Simulation summary

compound & space group & theory & B0 [GPa] & experiment \\
\hline
BaAc7Sb5Te2Se & Pmmm & r2SCAN+rVV10 & 53 & - \\
HfTi2Sn3B2O9N2 & P3 & r²SCAN & 40 & - \\
potassium niobate (KNbO3) & P2/c & r²SCAN & 47 & KNbO3 (orthorhombic, Amm2): bulk modulus = 143 GPa (300 K, isothermal, Murnaghan fit up to 12 GPa, X-ray diffraction under pressure) \\
LiMg12Ni4TcO18 & P4/nmm & r2SCAN+U & 173 & - \\
Ba4Mo14N21 & P-6 & r²SCAN & 217 & - \\
Ta3Se & P4_2/nbc & r2SCAN+rVV10 & 212 & - \\
CaLaGaGeTe2 & R-3m & r²SCAN & 23 & - \\
half-Heusler MnCoSb & - & r²SCAN & 103 & - \\